Simulation summary

r²SCAN predicts that intermetallic Ta₄V₄Al₃Sn (space group P2/m) has a formation enthalpy of -0.17 eV atom⁻¹.

GGA-PBEsol predicts that ordered In₀.₆Al₀.₄P (space group I4̄m2) has a formation enthalpy of -0.34 eV atom⁻¹.

TM gives magnesium zirconium oxide (Mg₂ZrO₄) (space group C2/m) a formation enthalpy of -3.02 eV atom⁻¹.

vdW-DF3-opt1 predicts that Re2S2TeSe (space group Imm2) has a formation enthalpy of -0.50 eV atom⁻¹.

SevenNet-l3i5 (machine-learned potential) gives CdSiTeO₆ (space group P312) a formation enthalpy of -1.59 eV atom⁻¹.

r²SCAN predicts that lead cadmium telluride (Pb₆CdTe₇) (space group I4/mmm) has a formation enthalpy of -0.48 eV atom⁻¹.

RPA@r²SCAN predicts that Si₃CN₄ (space group Pm) has a formation enthalpy of -0.39 eV atom⁻¹.

PET-OMat-S (machine-learned potential) gives strontium copper tin silicide (SrCuSn₂Si) (space group I4mm) a formation enthalpy of -0.28 eV atom⁻¹.

SOGGA gives intermetallic LaCu₄In (space group F4̄3m) a formation enthalpy of -0.22 eV atom⁻¹.

PET-OMat-S (machine-learned potential) gives Ba₂CaMgZn₂Se₆ (space group C2/m) a formation enthalpy of -1.44 eV atom⁻¹.

OFR2 gives yttrium zirconium boride (YZr₂B₆) (space group P6/mmm) a formation enthalpy of -0.90 eV atom⁻¹.

HSE predicts that LiAgB2Se4 (space group I-4) has a formation enthalpy of -0.40 eV atom⁻¹.